DFT results

Mo(110), with half a layer of O in threefold hollows (2×1), recoil ejection of Mo from the surface, kick along the outward normal to the Mo atom, which has 10 Mo-Mo and 2 Mo-O bonds to the surface and lies 1.12 Å below the highest atom, 1.12 nm² cell at 0 K / RPBE on r2SCAN geometries (remark: the same calculation in r2SCAN missed its lab check on differences between elements' cohesive energies) / frozen-geometry removal energy E_rem of neutral Mo 8.46 eV
initially bare Cu(110), then modified (added Cl: 11.2 per nm²), recoil ejection of Cl from the surface, kick along the outward normal to the Cl atom, which has 2 Cl-Cu bonds to the surface and is outermost, 0.72 nm² cell at 0 K / r2SCAN (remark: this method missed its lab check on differences between elements' cohesive energies) / frozen-geometry removal energy E_rem of neutral Cl 3.52 eV
SiO2 α-cristobalite (101) with 4.9 Q3 silanols per nm², subsequently modified by adding 2.5 HCl per nm², recoil ejection of H3O from the surface, kick along the outward normal to the group H3O as a whole, which has no covalent bonds to the surface and whose O lies 0.99 Å below the highest atom, 1.63 nm² cell at 0 K / r2SCAN+rVV10 on r2SCAN geometries (remark: not checked against measurements; it's an ion on the surface but leaves neutral, so this includes moving an electron) / neutral H3O removal energy at frozen geometry 6.39 eV
initially clean Ge(100)-p(2×2) (asymmetric dimers) with 1.6 O/nm² added, recoil ejection of Ge from the surface, kick along the outward normal to the Ge atom, which has 3 Ge-Ge and 2 Ge-O bonds to the surface and lies 0.82 Å below the highest atom, 1.28 nm² cell at 0 K / HSE06 on r2SCAN geometries (remark: the same calculation in r2SCAN missed its lab check on differences between elements' cohesive energies) / frozen-geometry removal energy E_rem of neutral Ge 7.98 eV
initially bare cubic TaN(100), then modified (N replaced by O: 10.4 per nm²), recoil ejection of O from the surface, kick along the outward normal to the O atom, which has 2 O-Ta bonds to the surface and is outermost, 0.77 nm² cell at 0 K / RPBE on r2SCAN geometries (remark: not checked against measurements) / frozen-geometry removal energy E_rem of neutral O 8.18 eV
clean Al(111) + 7.3 O/nm², recoil ejection of AlO from the surface, kick along the outward normal to the group AlO as a whole with ligands that it shared with its neighbours, which has 8 Al-Al, 1 Al-O and 2 O-Al bonds to the surface and whose Al lies 0.70 Å below the highest atom, 0.83 nm² cell at 0 K / r2SCAN (remark: this method missed its lab check on differences between elements' cohesive energies) / neutral AlO removal energy at frozen geometry 8.11 eV
rearranged form of fluorinated β-Ga2O3(010), with terminal F and bridging F, recoil ejection of F from the surface, kick 25° from the outward normal at a random open azimuth to the F atom, which has 1 F-Ga bond to the surface and is outermost, 1.37 nm² cell at 0 K / HSE06 on r2SCAN geometries (remark: not checked against measurements) / frozen-geometry removal energy E_rem of neutral F 5.06 eV
monoclinic-phase ZrO2 (-111), bare prior to replacing O with 2 Br (5.3 per square nanometre), recoil ejection of ZrBr2 from the surface, kick along the outward normal to the group ZrBr2 as a whole, which has 2 Zr-O and 2 Zr-Br bonds to the surface and whose Zr lies 1.93 Å below the highest atom, 1.33 nm² cell at 0 K / PBEsol on r2SCAN geometries (remark: not checked against measurements) / neutral ZrBr2 removal energy at frozen geometry 11.05 eV
fluorinated monoclinic HfO2(-111), with 18.3 F per nm², then modified (O replaced by 2 F: 2.3 per nm²), recoil ejection of HfF2 from the surface, kick along the outward normal to the group HfF2 as a whole, which has 5 Hf-F bonds to the surface and whose Hf lies 1.52 Å below the highest atom, 1.31 nm² cell at 0 K / r2SCAN (remark: not checked against measurements) / neutral HfF2 removal energy at frozen geometry 15.60 eV
GaN(0001), with OH on three in four of the top Ga atoms and H2O on the rest, recoil ejection of H2O from the surface, kick along the outward normal to the group H2O as a whole, which has 1 O-Ga bond to the surface and whose O lies 0.52 Å below the highest atom, 1.05 nm² cell at 0 K / RPBE on r2SCAN geometries (remark: not checked against measurements) / neutral H2O removal energy at frozen geometry 1.80 eV
Si0.5Ge0.5(100)-(2×1), with one H on each dimer atom, then modified (added HF: 2.4 per nm²), recoil ejection of F from the surface, kick along the outward normal to the F atom, which has 1 F-Si bond to the surface and is outermost, 1.22 nm² cell at 0 K / r2SCAN (remark: not checked against measurements) / frozen-geometry removal energy E_rem of neutral F 6.70 eV
initially bare amorphous InGaZnO4, then modified (added HF: 7.7 per nm²), recoil ejection of InF from the surface, kick along the outward normal to the group InF as a whole, which has 3 In-O and 2 In-F bonds to the surface and whose In lies 1.80 Å below the highest atom, 1.16 nm² cell at 0 K / HSE06 on r2SCAN geometries (remark: not checked against measurements; a learned potential made the glass) / neutral InF removal energy at frozen geometry 9.66 eV